Calculated properties

Crystal	Symmetry	System	Theory	Remark	Result
RuVO4	Cmmm	biaxially strained by +3% in the (001) plane	BLYP	-	density of states within about 0.2 eV of the Fermi level 0.515 states/eV per atom
PtCu2Al3	P4/mmm	+2.25% shear strain between [001] and [100]	GGA-PBEsol	-	density of states within about 0.2 eV of the Fermi level 0.264 states/eV per atom; energy relative to the unstrained cell 1.913 meV/atom; shear stress 2.082 GPa
Ni2Ge	P6_3/mmc	-	GGA-PBEsol	-	density of states within about 0.2 eV of the Fermi level 0.597 states/eV per atom
rock-salt ScSe	Fm-3m	-	GGA-PBEsol	-	density of states within about 0.2 eV of the Fermi level 0.587 states/eV per atom; mean Fermi velocity 6.735 10⁵ m/s
Mg2LiPd	Fm-3m	-	WC	-	density of states within about 0.2 eV of the Fermi level 0.400 states/eV per atom; mean Fermi velocity 8.320 10⁵ m/s
ordered Hf0.75Ti0.25N	Pm-3m	-	SCAN	-	density of states within about 0.2 eV of the Fermi level 0.375 states/eV per atom
L10 TiAl	-	-	vdW-DF-cx	-	density of states within about 0.2 eV of the Fermi level 0.888 states/eV per atom; mean Fermi velocity 3.746 10⁵ m/s
CaF2-type CoSi2	-	-	AM05	-	density of states within about 0.2 eV of the Fermi level 0.338 states/eV per atom; mean Fermi velocity 7.603 10⁵ m/s
nickeline (NiAs)	-	-	GGA-PBEsol	-	density of states within about 0.2 eV of the Fermi level 0.572 states/eV per atom; mean Fermi velocity 5.406 10⁵ m/s
GaAlNP	Pmm2	-	PW91	doubtful	density of states within about 0.2 eV of the Fermi level 0.034 states/eV per atom
Hf2AgCd	P4mm	biaxially strained by -1.5% in the (001) plane	GGA-PBE	-	density of states within about 0.2 eV of the Fermi level 0.438 states/eV per atom; mean Fermi velocity 4.976 10⁵ m/s; energy relative to the unstrained cell 2.633 meV/atom; mean in-plane stress, positive in tension -1.410 GPa
Ti3NbN4	Cmmm	-	GGA-PBEsol	-	density of states within about 0.2 eV of the Fermi level 0.415 states/eV per atom; shear modulus (Hill average) 186.1 GPa; Young's modulus (Hill average) 465.0 GPa; Poisson's ratio (Hill average) 0.249; longitudinal speed of sound in a polycrystal 9.390 km/s; transverse speed of sound in a polycrystal 5.428 km/s